Computed values

* Ni₃Si/BeTe(110) Schottky junction: r2SCAN interface energy 1.62 J/m²
* TiSi on β-Ga2O3(010): r2SCAN interface energy -0.61 J/m²
* Y₃Si₅/BAs(001) Schottky junction: r2SCAN interface energy 0.14 J/m²
* Mo₃Si/H-terminated diamond(001) Schottky junction: r2SCAN interface energy 2.51 J/m²
* IrSn/ZnTe(110) Schottky junction: r2SCAN interface energy 0.77 J/m²
* ScCu on AlGaN2(10-10): r2SCAN interface energy -1.06 J/m²
* Ir/GaN(000-1) Schottky junction: r2SCAN interface energy 1.42 J/m²
* Mo₅Si₃/Si(111) Schottky junction, with Er segregated at the interface: r2SCAN interface energy 0.72 J/m²
* Cr₃Si/Si(001) Schottky junction, with B segregated at the interface: r2SCAN interface energy 1.75 J/m²
* Mg₂Au/4H-SiC(000-1) Schottky junction: r2SCAN interface energy 1.62 J/m²
* Ru/H-terminated diamond(111) Schottky junction: r2SCAN interface energy 2.07 J/m²
* Y₃Ge₅/AlN(000-1) Schottky junction: r2SCAN interface energy 1.52 J/m²
* Mo/In₂AsP(110) Schottky junction: r2SCAN interface energy 0.84 J/m²
* RuGa/GaAs(001) Schottky junction: r2SCAN interface energy 0.94 J/m²
* NbZn3 on GaN(000-1): r2SCAN interface energy 1.11 J/m²
* TiAl/diamond(001) Schottky junction: r2SCAN interface energy 2.87 J/m²